DFT results

(21-30)-oriented B2Be3CoV3 surface in P-62m, spin-unpolarized by DFT-r2SCAN -> surface energy γ 3.21 J/m²
(311)-oriented zinc blende GeSn surface by DFT-r2SCAN -> surface energy γ 0.99 J/m²
(001)-oriented FeZn surface in P4/mmm by DFT-r2SCAN -> surface energy γ 1.96 J/m²
HfTaNi in P4/mbm, (310) surface, no spin by DFT-r2SCAN -> surface energy γ 2.45 J/m²